First-principles data

Crystal & Space group & Functional & Remark & Energy of formation [eV per atom] & measured \\
\hline
SnGeSSe & R3m & GGA-PBEsol & doubtful: it relaxed to a cell whose proportions differ from the given one's by over 8% & -0.35 & - \\
SrCa2Bi2 & P-3m1 & PET-OMat-S+D3(BJ) (machine-learned potential) & - & -0.86 & - \\
HgCd3STe3 & R3m & r2SCAN+rVV10 & - & -0.46 & - \\
TaMo & Cmme & PET-OMat-S (machine-learned potential) & - & -0.07 & - \\
α-NaAlO2 & R-3m & SevenNet-0 (machine-learned potential) & - & -2.58 & NaAlO2 (Pna21): formation enthalpy = -1133 kJ/mol (298 K) \\
CaMg6Sc & P-6m2 & LDA & doubtful: it includes the strain energy of another functional's geometry & -0.04 & - \\
MgRuAgSi & F-43m & AM05 & - & -0.07 & - \\
AlClI2 & P1 & MACE-MPA-0+D3(BJ) (machine-learned potential) & - & -1.20 & - \\
Ir2Si & Fm-3m & GGA-PBEsol & - & -0.47 & - \\
Zr2TiRh9 & P-3m1 & rev-vdW-DF2 & doubtful: it includes the strain energy of another functional's geometry & -0.67 & - \\
PbHfO3 & Ima2 & r²SCAN & - & -2.70 & - \\
HfNb2VC4 & I4/mmm & r2SCAN+D3(BJ)-ATM+SOC & doubtful: it includes the strain energy of another functional's geometry & -0.72 & - \\
NaLaAuSb & F-43m & PET-OMat-S (machine-learned potential) & - & -0.76 & - \\
K2AlGaSe4 & I-4 & r²SCAN & - & -1.20 & - \\
Zr2NbTiSi4 & Pm & r²SCAN & - & -0.82 & - \\
Nb2Al3 & Fdd2 & PET-OMAD-S (machine-learned potential) & - & -0.33 & - \\